Er3CuSiS7 (P63): theory against experiment

Density: calculated: r2SCAN meta-GGA 5.77 g/cm³; r2SCAN+rVV10 5.85 g/cm³ | expt.: 5.785 g/cm³ (hexagonal, calculated from X-ray cell)